Computed values

r2SCAN meta-GGA run on TaWMoAsP₂ (space group Cm) (remark: doubtful: it includes the strain energy of another functional's geometry) finished: formation energy = -0.54 eV/atom
DFT (PBE) run on ZnCd5S2Se4 (space group R3) finished: hole mass (harmonic mean over directions) = 0.225 m_e